DFT results

TaWS4 in P-3m1, trigonal by rev-vdW-DF2 -> density of states within about 0.4 eV of the Fermi energy 0.332 states/eV per atom
CsVAs2Te7(100) surface in C2, monoclinic, thickness t = 5.3 Å by AM05 -> ionization potential (IP) 4.6 eV
wurtzite MgTe in P63mc, (10-10) surface, 15.8 Å film by PBEsol -> nearest-neighbor distance averaged over all atoms 2.751 Å, slab thickness between the outermost nuclei 13.68 Å, separation of the closest pair of atoms 2.667 Å
ilmenite NiTiO3 in R-3, (0001) surface, 9.0 Å film by PBEsol (remark: not the ground state) -> electron affinity (EA) 6.4 eV